CaYCu2Ge2 [P-3m1]; HSE06 hybrid DFT (remark: without LO-TO splitting); highest phonon wavenumber at q = 0 (without LO–TO splitting) 214 cm^-1
ordered Zn0.5Cd0.5P2 [No. 7], +1.5% [010]/[001] shear strain; DFT (PBEsol) (remark: without LO-TO splitting); highest phonon wavenumber at q = 0 (without LO–TO splitting) 464 cm^-1
MoRh2 [No. 63]; r2SCAN meta-GGA (remark: without LO-TO splitting); highest phonon wavenumber at q = 0 (without LO–TO splitting) 241 cm^-1
VAsO5 [No. 129]; BEEF-vdW (remark: without LO-TO splitting); highest phonon wavenumber at q = 0 (without LO–TO splitting) 1044 cm^-1
ordered NbTiGe0.5Si0.5 [No. 99]; DFT (PBEsol) (remark: without LO-TO splitting); highest phonon wavenumber at q = 0 (without LO–TO splitting) 405 cm^-1
BiAsSe [C2/m], at 1.5 GPa; r2SCAN+D3(BJ) (remark: without LO-TO splitting); highest phonon wavenumber at q = 0 (without LO–TO splitting) 221 cm^-1
AsSeCl [No. 156], (0001) plane strained biaxially by +3%; r2SCAN+D3(BJ) (remark: without LO-TO splitting); highest phonon wavenumber at q = 0 (without LO–TO splitting) 262 cm^-1
beta-Li3Sb, +2.4% [110]/[001] shear strain; AM05 (remark: without LO-TO splitting); highest phonon wavenumber at q = 0 (without LO–TO splitting) 384 cm^-1
MnIn2 [No. 123]; HSE06 hybrid DFT (remark: without LO-TO splitting); highest phonon wavenumber at q = 0 (without LO–TO splitting) 208 cm^-1
InGaSSe2 [No. 9], (010) plane strained biaxially by -1%; DFT (PBEsol) (remark: without LO-TO splitting); highest phonon wavenumber at q = 0 (without LO–TO splitting) 371 cm^-1
Cd5SSeTe3 [R3m], +1.6% uniaxial strain along [0001], other dimensions held; DFT (PBEsol) (remark: without LO-TO splitting); highest phonon wavenumber at q = 0 (without LO–TO splitting) 260 cm^-1
In4Se3S [R3m]; MACE-MPA-0+D3(BJ) (machine-learned potential) (remark: without LO-TO splitting); highest phonon wavenumber at q = 0 (without LO–TO splitting) 266 cm^-1